Calculated properties

Calculations on Cu substituting for Zn (site 2 of 2) in CdZn3O4 [Amm2] (16.7% Cu) with DFT (PBE) yield a total spin magnetic moment of the cell of 1 μ_B and a largest on-site spin moment of 0.571 μ_B. Calculations on ordered MgSn$_{0.5}$Ge$_{0.5}$O$_{3}$ [R3] with DFT (r2SCAN) yield an E$_{f}$ of -2.31 eV atom⁻¹. With DFT (PBE), we obtain for the (11-20) surface of TlVC2 [R3m] (7.0 Å film) a valence band maximum below the vacuum level of 3.75 eV. With WC, we obtain for P substituting for S in CuCo2S4 [Fd-3m] (12.5% P) an electronic density of states near the Fermi level (within about 0.4 eV) of 0.506 states/eV per atom. Calculations on a V$_{Si}^{0}$ center in wurtzite Si$_{0.5}$Ge$_{0.5}$ (36-atom host supercell, Ge-rich regime) with DFT (PBE) yield a defect formation enthalpy ΔH$_{f}$ of 2.42 eV. With PET-MAD-S 1.6+D3(BJ) (machine-learned potential), we obtain for BiSbSeTe$_{2}$ [R3m] a K$_{0}$ of 32 GPa. Calculations on CrVTe$_{3}$ [R$\bar{3}$] with LAK yield an electronic density of states near the Fermi level (within about 0.4 eV) of 0.437 states/eV per atom, a spin polarization near E$_{F}$ of 84.53 % and a largest on-site spin moment of 3.446 μ_B. Calculations on Zr$_{5}$Hf [P6/mmm] with DFT (PBEsol) yield a theoretical density of 7.975 g/cm³, an average nearest-neighbor distance ⟨d$_{NN}$⟩ of 2.943 Å, a lattice constant a of 4.961 Å, a lattice parameter c of 6.200 Å, an average distance between Zr and its 11 nearest neighbours of 3.143 Å and an average distance between Hf and its 11 nearest neighbours of 3.225 Å. With PBE+D3, we obtain for ordered Mg$_{0.4}$Cd$_{0.2}$Hg$_{0.4}$S [I$\bar{4}$m2] a m$_{h}$* (harmonic average over directions) of 0.384 m_e, a G$_{H}$ of 14.28 GPa, a VRH Young's modulus of 39.65 GPa, an elastic stiffness coefficient c$_{11}$ of 85.44 GPa and an elastic stiffness coefficient c$_{12}$ of 41.53 GPa. Calculations on Si4GeC3 [P-43m] with vdW-DF-cx yield a theoretical band-gap energy of 0.00 eV. With hybrid DFT (HSE06), we obtain for the (100) face of ZnHg$_{2}$TeS$_{2}$ [Imm2] (film 4.3 angstroms in thickness) a valence band maximum below the vacuum level of 6.03 eV. Calculations on a V$_{Al}^{0}$ center (next to 8 Al, 3 Nb and 1 Ti) in Al$_{6}$NbTi [C2/m] (24 atoms per supercell) with DFT (PBE) yield an electronic density of states near the Fermi level (within about 0.4 eV) of 0.504 states/eV per atom. With DFT (LDA), we obtain for SnTiSe$_{4}$ [P2/m] an average volume per atom of 22.7 Å^3/atom. With WC, we obtain for ordered Hf$_{0.5}$Zr$_{0.5}$NbO$_{4}$ [Pm] an E$_{f}$ of -3.09 eV atom⁻¹. With DFT (PBE), we obtain for a (110)-cut slab of Ag$_{2}$Sr (around 8 Å in thickness) an electronic density of states near the Fermi level (within about 0.2 eV) of 0.491 states/eV per atom. With DFT (PBE), we obtain for MnLi$_{5}$NaCl$_{8}$ [Immm] an average distance between Li and its 6 nearest neighbours of 2.623 Å. Calculations on GaIn$_{2}$K [F$\bar{4}$3m] with DFT (PBEsol) yield a G$_{H}$ of 2.81 GPa, a VRH Young's modulus of 8.18 GPa, a maximum zone-centre vibrational frequency of the computational cell of 170.9 1/cm and a Poisson's ratio (Hill) of 0.456. With PBE+D3, we obtain for a sheet of AgCuI2 [P21/m] (2 layers) a valence band maximum below the vacuum level of 4.95 eV. With DFT (PBE), we obtain for ordered Sc$_{0.5}$Al$_{0.5}$N [P4/mmm] (remark: doubtful: it includes the strain energy of another functional's geometry) an E$_{f}$ of -1.35 eV atom⁻¹. Calculations on the (110) face of CuAu-type BiLi (film 7.1 angstroms in thickness) with DFT (r2SCAN) yield a theoretical band-gap energy of 0.00 eV. Measurements on bulk BiLi (α, L1_0, P4/mmm) find a band gap of 0 eV (a metal, no gap). Calculations on a N$_{Si}$ center in MgLi$_{2}$Si [P$\bar{4}$3m] (1/8 substitution) with PET-OMat-S (machine-learned potential) yield a ΔE$_{sub}$ of 0.97 eV. With DFT (r2SCAN), we obtain for a sheet of V2MoO8 an average electron effective mass of 0.99 m_e. Calculations on In6Ga6P9SbAs2 [Pm] with PBE+D3(BJ) (remark: doubtful: it includes the strain energy of another functional's geometry) yield an E$_{f}$ of -0.24 eV atom⁻¹. With DFT (PBEsol), we obtain for the (010) face of NiSb$_{2}$ (nickel diantimonide) [Pnnm] (film 12.5 angstroms in thickness) a specific surface energy of 0.97 J m⁻².